Computed values

| Formula | Symmetry | Case | Functional | Frequency at which the normalised accumulated lattice thermal conductivity reaches 50% [cm⁻¹] | Frequency at which the normalised accumulated lattice thermal conductivity reaches 90% [cm⁻¹] |
|---|---|---|---|---|---|
| F2 Fe1 O2 Sb1 | C2/c | at T = 600 K | r2SCAN+U | 63 | 287 |
| Co1 F2 O3 W1 | Cmcm | at T = 300 K | r2SCAN+U | 75 | 736 |
| Mg6SnO8 | Fm-3m | at 600 K | DFT-r2SCAN | 99 | 285 |
| Co3 Cr4 O24 P6 | P1̄ | at T = 300 K | r2SCAN+U | 72 | 193 |
| Ba1 O6 W2 | C2/m | at T = 600 K | r2SCAN+U | 52 | 312 |
| Ca1 Sb2 Sr1 Zn1 | Cmc2₁ | at T = 300 K | r2SCAN+rVV10 | 46 | 129 |
| Al1 C2 K1 O6 | R3̄ | at T = 300 K | DFT-r2SCAN | 84 | 290 |
| Ge1 In1 Te3 | P3̄1m | at T = 300 K | r2SCAN+rVV10 | 29 | 57 |
| PSe | C2/m | at 300 K | r2SCAN+rVV10 | 67 | 149 |
| MgSeO4 | Cmcm | at 300 K | DFT-r2SCAN | 90 | 219 |
| Cl1 Nd3 O8 Si2 | Pnma | at T = 600 K | DFT-r2SCAN | 61 | 181 |
| Ba5 Bi3 F1 | I4/mcm | at T = 300 K | r2SCAN+rVV10 | 24 | 80 |
| As3 Ga5 Se3 | Pmm2 | at T = 600 K | r2SCAN+rVV10 | 46 | 107 |
| Ba2 Ge2 O1 S6 Zn1 | P4̄2₁m | at T = 300 K | DFT-r2SCAN | 31 | 79 |
| Ag1 Cl4 Hg1 | P2₁/c | at T = 300 K | r2SCAN+rVV10 | 41 | 105 |
| Ca1 Mn3 O13 P3 | P2₁/m | at T = 300 K | r2SCAN+U | 77 | 370 |
| O3 Rh2 | Pbcn | at T = 600 K | DFT-r2SCAN | 112 | 216 |
| Ba2HI2F | P-4m2 | at 300 K | r2SCAN+rVV10 | 51 | 84 |
| Ag1 Cr4 Ga1 Se8 | F4̄3m | at T = 600 K | DFT-r2SCAN | 33 | 109 |
| B4 Cr3 La1 O12 | R32 | at T = 300 K | r2SCAN+U | 83 | 233 |
| Ag1 F5 Si1 | C2/c | at T = 300 K | DFT-r2SCAN | 246 | 542 |
| Cr1 O6 Tb1 Te1 | P3̄1c | at T = 300 K | r2SCAN+U | 71 | 243 |
| I1 S8 Si2 Tb3 | C2/c | at T = 600 K | DFT-r2SCAN | 32 | 205 |
| S3 Sc2 | Fddd | at T = 300 K | DFT-r2SCAN | 63 | 152 |